We ran r2SCAN on MgGa3 (I4/mmm) and found that its lattice constant a is 4.080 Å and its lattice constant c is 8.569 Å.
We ran PBE0 on HgZn2SSe2 (Pm) and found that its computed widest gap near the Fermi level is 1.961 eV and its computed gap between filled and empty levels is 1.961 eV.
When the (100) surface of YMn2Si2 (I4/mmm) (5.8 Å film) is calculated with HSE06 (remark: doubtful: it includes the strain energy of another functional's geometry), the surface energy is 1.7 J/m2.
When neutral antisite Pd on the Sc sublattice (Pd_Sc) in ScPdZn4 (F-43m) (24-atom cell) is calculated with r2SCAN+SOC (remark: doubtful), the density of states within about 0.4 eV of the Fermi level is 0.401 states/eV per atom.
We ran r2SCAN on Rb substituting for Ba (site 2 of 2) in 9R-BaRuO3 (R-3m) (1 in 6) and found that its density of states within about 0.4 eV of the Fermi level is 0.588 states/eV per atom.
We ran r2SCAN on an Al-for-Ga substitution (Al_Ga) (site 1 of 2) in Sr2AgGa3 (Fmmm) (1 in 18) and found that its substitution energy is 0.5 eV.
We ran r2SCAN on the (100) surface of Sr2CuCrO3S (P4/nmm) (9.7 Å film) and found that its electron affinity is 2.0 eV.
When Ti3Si5C8 (Cm) is calculated with HSE06, the computed widest gap near the Fermi level is 2.081 eV and the computed gap between filled and empty levels is 2.081 eV.
When a neutral Nb vacancy defect (Vac_Nb) in NbFe2 (Fd-3m) (24-atom cell, Fe-rich) is calculated with BEEF-vdW (remark: doubtful: it includes the strain energy of another functional's geometry), the formation energy is 2.5 eV.
When Rb2ReCl6 (Fm-3m) is calculated with PBEsol (remark: not the ground state), the largest spin moment on one atom is 1.915 μB.
When B2 SmRh is calculated with r2SCAN, the density of states within about 0.2 eV of the Fermi level is 3.680 states/eV per atom, the mean Fermi velocity is 0.977 10⁵ m/s, the spin polarisation near the Fermi level is 82.18 % and the largest spin moment on one atom is 5.237 μB.
When the (001) surface of SrPdP (P213) (9.5 Å film) is calculated with HSE06, the computed band gap is 0.0 eV.